First-principles data

Within HSE06, interstitial F in a-InGaZnO$_4$ cooled at a rate of 270 K ps⁻¹ (site-averaged value) (remark: a learned potential made the glass; not checked against measurements; a lower hop is often missed; one hop doesn't show how mobile it is) is found to have a minimum single-hop activation energy for F migration, q = -1 of 0.95 eV.